{"formula": "amorphous Si3N4 with 4.3×10¹⁴ cm⁻² NH2 and 4.3×10¹⁴ cm⁻² NH", "case": "reaction Mo(cht)(CO)3 → Mo(cht)(CO)2* + CO (Mo(cht)(CO)3 = tricarbonyl(cycloheptatriene)molybdenum) at a full inhibitor layer of acetylacetone (enol) (bound by Hacac + NH2* → C5H7O2* + NH3; 3.4 per nm²), less one molecule per cell,, 1.16 nm² supercell, gas pressure 10 Pa", "xc": "transition-state theory on optB88-vdW//r2SCAN+rVV10", "remark": "not checked against measurements; from a constrained structure, not a true saddle; its edge-sharing tetrahedra may be unusually reactive; one patch of a glass that a learned potential made; the separated products may be too high; the slab has a lower form; with estimated vibrations", "log10 of the net rate per site in s⁻¹, ignoring competing reactions (150 °C)": -26.2, "log10 of the net rate per site in s⁻¹, ignoring competing reactions (250 °C)": -21.5, "log10 of the net rate per site in s⁻¹, ignoring competing reactions (350 °C)": -18.3}
{"formula": "an isolated pair of neutral Ti atoms", "case": "lowest electronic state found, classical scattering by the repulsive part of the potential, by centre-of-mass energy", "xc": "scalar-relativistic r2SCAN", "remark": "not checked against measurements", "momentum-transfer cross section (at 100 eV) [Å²]": 3.05, "momentum-transfer cross section (at 300 eV) [Å²]": 1.83, "momentum-transfer cross section (at 1000 eV) [Å²]": 0.971, "momentum-transfer cross section (at 3000 eV) [Å²]": 0.460}
{"formula": "an isolated pair of neutral Sn and Hf atoms", "case": "lowest electronic state found, spin-unrestricted", "xc": "scalar-relativistic Hartree-Fock", "remark": "unlike r2SCAN's", "net number of unpaired spins (0.4 Å apart)": 2, "net number of unpaired spins (0.45 Å apart)": 2, "net number of unpaired spins (1.1 Å apart)": 4, "net number of unpaired spins (1.2 Å apart)": 4, "net number of unpaired spins (1.3 Å apart)": 4, "net number of unpaired spins (1.6 Å apart)": 2}
{"formula": "gas-phase dissociative ionization e⁻ + c-C4H2F6 → C4H2F5⁺ (SMILES F[C]1CC(F)(F)C1(F)F) + F + 2 e⁻", "case": "parent molecule: 1,1,2,2,3,3-hexafluorocyclobutane", "xc": "ωB97M-V//ωB97X-D3(BJ)", "thermochemical threshold energy at 0 K [eV]": 13.90}
{"formula": "molybdenum (Mo)", "sg": "Im-3m", "case": "(734) facet, unreconstructed (211) vicinal", "xc": "RPBE on rescaled PBEsol geometries", "remark": "not checked against measurements", "surface energy [J/m2]": 2.8, "lab value": "Mo (Im-3m): mean surface energy = 1.96 J/m² (solid at melting point)"}
{"formula": "clean monoclinic ZrO2(-111) surface", "case": "N atom (in C2H6N; bonded to 2 C, and to 2 Zr of the surface) of the adsorbed product of the step SiMe3(NMe2) → SiMe3* + NMe2*, adsorbed at an areal density of 0.75/nm²", "xc": "r2SCAN ΔSCF on r2SCAN+rVV10 geometries", "remark": "not checked against measurements; the product may have lower forms", "core-level N 1s binding-energy shift (relative to N bonded to 2 C and Si in gaseous SiMe3(NMe2)) [eV]": -1.04, "initial-state part of the N 1s shift (relative to N bonded to 2 C and Si in gaseous SiMe3(NMe2)) [eV]": 0.86, "final-state (screening) part of the N 1s shift (relative to N bonded to 2 C and Si in gaseous SiMe3(NMe2)) [eV]": -1.90}
{"formula": "cubic strontium titanium trioxide", "case": "point defect Ru_Sr", "xc": "DFT (r2SCAN)", "Bader charge of the Ru atom (defect charge +3) [e]": 1.93, "Bader charge of the Ru atom (defect charge +1) [e]": 1.47, "Bader charge of the Ru atom (defect charge 0) [e]": 1.15, "Bader charge of the Ru atom (defect charge -2) [e]": 0.45}
{"formula": "gaseous tris(acetylacetonato)aluminium (Al(acac)3)", "case": "Al atom (bonded to 6 O), single molecule in vacuum", "xc": "HSE06 ΔSCF on r2SCAN+rVV10 geometries", "remark": "its lab check passed, but lacked some of these elements; its calibration, in a metal, may not carry over", "core-level Al 2p3/2 binding energy (from the vacuum level, calibrated to one measured line) [eV]": 79.10}